First-principles data

According to HSE06 on r2SCAN geometries, a Zn atom (bonded to 5 O; to 4 O without the defect; 3.93 Å from the defect) at interstitial H (charge -1; as a hydroxyl; nearest metals Zn at 2.3 Å, Zn at 2.5 Å, Zn at 2.6 Å, In at 2.9 Å and Zn at 2.9 Å) in amorphous phase of In-Ga-Zn-O with 1:1:2 cation stoichiometry (remark: such values missed their lab check; a learned potential made the glass; it may ionize in a larger cell; metals trap two of the electrons, and in HSE06 such forms are almost never as stable as charge +1; includes a lasting rearrangement of the glass) has a C_Q (e²qQ/h) of ⁶⁷Zn of -16.5 MHz.

At the PBE0-D3(BJ) on r2SCAN+rVV10 geometries level, one Ar atom in hydrogenated amorphous silicon (a-Si:H) containing 10% hydrogen (H₁₂Si₁₀₈ supercell) (bottleneck of one simulation cell, 12-membered Si ring, centred 2.18 Å from the closest atom of the pristine glass, closest contact Ar···Si 2.61 Å) (remark: not checked against measurements; a learned potential made the glass) shows a permeation energy barrier ΔE_perm (top of the easiest pathway through the glass, with the free gas as zero) of 5.10 eV and a diffusion barrier (highest point on the lowest-barrier path through the glass, relative to the lowest-energy site) of 5.05 eV.